Simulation summary

NbSe2IBr (P-1) by r2SCAN+D3(BJ) → electron effective mass 1.12 m_e